Computed values

Formula  Case  Method  Remark  Result
180° DW on (11-20) in wurtzite-type Al0.750Y0.250N  the armchair inversion boundary, one random arrangement of 240 sites  LDA on r²SCAN+rVV10 geometries  not checked against measurements; the path didn't fully converge  mean barrier for sideways motion of the flat domain wall by one step 172 mJ/m²
the reaction CH3NC(CH3)NCH2* → CH3CNCH2* + CH3N* on Ni/Si-terminated NiSi(111)  -  harmonic transition-state theory on rev-vdW-DF2  this method missed its lab check on barriers; the surface itself rearranges  log10(k_1/s⁻¹), forward step, T = 200 °C 1.2; log10(k_1/s⁻¹), forward step, T = 300 °C 3.2; log10(k_1/s⁻¹), forward step, T = 400 °C 4.6; log10 of the reverse reaction rate per site in s⁻¹ at unit coverages and 300 °C 0.2; log10 of the reactive uptake coefficient per gas-surface collision at T = 300 °C 0.0